DFT results

When the point defect Te_i[0] in Sr3PbTe4 [Pmmm] (32-atom supercell) is calculated with HSE12s, the theoretical maximum gap around the Fermi energy is 1.881 eV and the theoretical energy gap between occupied and unoccupied states is 1.881 eV.
When the point defect Sn_Se[0] (next to 2 In and 2 Sn) in In3Sn3Se8 [R-3m] (vs. pure elements, 28 atoms/cell) is calculated with r2SCAN+D3(BJ) (remark: doubtful: it includes the strain energy of another functional's geometry), the E_f is 0.31 eV.